[DFT-PBEsol] cubic AlRu (Pm-3m), adsorbed atomic Cl on the (110) surface, unreconstructed, with the step along [1-11], on the vicinal (5 4 -1) surface with terraces 10.9 Å wide, one Cl per 10.3 Å of step, with Cl in the terrace's middle, bonded to 2 Ru of the terrace and 1 Al of the terrace (remark: converged only to about 0.04 eV): change in the work function from the clean surface's, the lower of its 2 distinct values = -0.01 eV, ΔΦ vs. clean surface, maximum of 2 distinct values = 0.00 eV